| Compound | Space group | Theory | Shear modulus [GPa] | Elastic modulus (E) [GPa] | Poisson's ratio ν | Calculated density [g cm⁻³] | K [GPa] | Elastic anisotropy index Aᵁ |
|---|---|---|---|---|---|---|---|---|
| Sc5Au4In | P4/mmm | r²SCAN | 39.3 | 105 | 0.33 | 9.36 | 103 | 1.0 |
| SrY$_3$Ru | P6$_3$/mmc | r²SCAN | 21.6 | 52.9 | 0.23 | 4.61 | 32.3 | 0.15 |
| FeCo$_4$Ni$_4$ | I4/mmm | r²SCAN | 83.4 | 222 | 0.33 | 9.05 | 216 | 2.5 |
| Pt$_2$ZnGa$_2$ | P-3m1 | r²SCAN | 47.7 | 130 | 0.36 | 12.2 | 155 | 0.33 |